At the r2SCAN with independent particles and HSE06's gap, where absorption reaches 1 per μm level, Mg2AsI3Br4 (P-3, no. 147) (remark: by direct transitions alone, 0.07 eV above the indirect gap) shows a photon energy at which absorption reaches 1 per μm of 3.36 eV. According to an independent-particle absorption spectrum (r2SCAN, shifted to HSE06's gap), ZrMo6S8 (P-1) (remark: by direct transitions alone, 0.15 eV above the indirect gap) has a photon energy at which absorption reaches 1 per μm of 1.02 eV. According to r2SCAN with independent particles and HSE06's gap, where absorption reaches 1 per μm, K5TeSe2 (I4/m, no. 87) (remark: by direct transitions alone, 1.27 eV above the indirect gap) has a photon energy at which absorption reaches 1 per μm of 2.20 eV. According to r2SCAN+U with independent particles and r2SCAN+U's gap, where absorption reaches 1 per μm, AlCr3RhO12 (R-3) has a photon energy at which absorption reaches 1 per μm of 1.25 eV. According to r2SCAN with independent particles and HSE06's gap, where absorption reaches 1 per μm, Li2In4Se4S (P-3m1) (remark: 0.34 eV above the gap) has a photon energy at which absorption reaches 1 per μm of 1.08 eV. At the r2SCAN+rVV10 with independent particles and G0W0's gap, where absorption reaches 1 per μm level, lithium indium telluride (LiInTe2) (Pmc21, no. 26) (gap: G0W0, wavelength: 589, thickness: 500) shows a photon energy at which absorption reaches 1 per μm of 2.38 eV. At the r2SCAN+U with independent particles and r2SCAN+U's gap, where absorption reaches 1 per μm level, Ti2O3 (Immm) (gap: own, wavelength: 390, thickness: 30) (remark: 0.52 eV above the gap) shows a photon energy at which absorption reaches 1 per μm of 1.24 eV. At the r2SCAN with independent particles and HSE06's gap, where absorption reaches 1 per μm level, calcium indate (CaIn2O4) (Fd-3m, no. 227) (gap: HSE06, wavelength: 589, thickness: 500) (remark: 0.79 eV above the gap) shows a photon energy at which absorption reaches 1 per μm of 4.40 eV. According to an independent-particle absorption spectrum (r2SCAN+rVV10, shifted to HSE06's gap), KSe2 (Cmc21) has a photon energy at which absorption reaches 1 per μm of 1.30 eV, a long-wave birefringence by independent particles of 0.259, a spread of the onset of absorption between polarisations of 0.50 eV, a long-wave refractive index by independent particles of 2.55, an electronic permittivity by independent particles of 6.51 and a limiting solar efficiency of a film 100 nm thick of 20.8 %. At the r2SCAN with independent particles and HSE06's gap, where absorption reaches 1 per μm level, Be2In2Si2O7 (Pc, no. 7) (remark: by direct transitions alone, 0.42 eV above the indirect gap) shows a photon energy at which absorption reaches 1 per μm of 3.38 eV. At the r2SCAN with independent particles and HSE06's gap, where absorption reaches 1 per μm level, aluminum antimonide (AlSb) (gap: HSE06, wavelength: 775, thickness: 500) (remark: by direct transitions alone, 0.98 eV above the indirect gap) shows a photon energy at which absorption reaches 1 per μm of 2.68 eV. According to r2SCAN with independent particles and HSE06's gap, where absorption reaches 1 per μm, germanium selenide (GeSe) (C2/m, no. 12) (remark: by direct transitions alone, 0.75 eV above the indirect gap) has a photon energy at which absorption reaches 1 per μm of 1.63 eV. According to r2SCAN+U with independent particles and r2SCAN+U's gap, where absorption reaches 1 per μm, cupric oxide (CuO) (C2/c, no. 15) (gap: own, wavelength: 589, thickness: 30) (remark: by direct transitions alone, 0.32 eV above the indirect gap) has a photon energy at which absorption reaches 1 per μm of 1.81 eV. At the r2SCAN+rVV10 with independent particles and G0W0's gap, where absorption reaches 1 per μm level, LiGaAs4 (F222, no. 22) (remark: by direct transitions alone, 0.24 eV above the indirect gap) shows a photon energy at which absorption reaches 1 per μm of 2.15 eV. At the r2SCAN with independent particles and G0W0's gap, where absorption reaches 1 per μm level, rock-salt magnesium selenide (Fm-3m, no. 225) (remark: by direct transitions alone, 0.83 eV above the indirect gap) shows a photon energy at which absorption reaches 1 per μm of 4.38 eV. According to r2SCAN+rVV10 with independent particles and HSE06's gap, where absorption reaches 1 per μm, LiVS2 (C2/m) (remark: by direct transitions alone, 0.19 eV above the indirect gap) has a photon energy at which absorption reaches 1 per μm of 1.94 eV. At the r2SCAN+D4 with independent particles and HSE06's gap, where absorption reaches 1 per μm level, Ga4Ge3SiSe4 (P-3m1, no. 164) shows a photon energy at which absorption reaches 1 per μm of 1.47 eV. At the r2SCAN with independent particles and HSE06's gap, where absorption reaches 1 per μm level, Ga6Se5S4 (Pmmn, no. 59) (remark: by direct transitions alone, 0.49 eV above the indirect gap) shows a photon energy at which absorption reaches 1 per μm of 2.31 eV. At the r2SCAN+U with independent particles and r2SCAN+U's gap, where absorption reaches 1 per μm level, chromium vanadate (CrVO4) (Cc, no. 9) (remark: by direct transitions alone, 0.23 eV above the indirect gap) shows a photon energy at which absorption reaches 1 per μm of 1.14 eV. At the r2SCAN with independent particles and G0W0's gap, where absorption reaches 1 per μm level, Mg5Zn2Se7 (P3m1) (remark: by direct transitions alone, 1.11 eV above the indirect gap) shows a photon energy at which absorption reaches 1 per μm of 2.67 eV. According to r2SCAN with independent particles and HSE06's gap, where absorption reaches 1 per μm, YWB4 (Pbam) (gap: HSE06, wavelength: 285, thickness: 500) (remark: by direct transitions alone, 0.17 eV above the indirect gap) has a photon energy at which absorption reaches 1 per μm of 0.58 eV. At the r2SCAN with independent particles and HSE06's gap, where absorption reaches 1 per μm level, BaWO3F2 (P21, no. 4) (gap: HSE06, wavelength: 355, thickness: 500) (remark: by direct transitions alone, 0.06 eV above the indirect gap) shows a photon energy at which absorption reaches 1 per μm of 5.13 eV. According to r2SCAN with independent particles and HSE06's gap, where absorption reaches 1 per μm, CsHgScSe3 (P3m1) (gap: HSE06, wavelength: 2000, thickness: 500) has a photon energy at which absorption reaches 1 per μm of 1.93 eV. According to r2SCAN with independent particles and HSE06's gap, where absorption reaches 1 per μm, Si13F42 (Pm, no. 6) has a photon energy at which absorption reaches 1 per μm of 3.13 eV.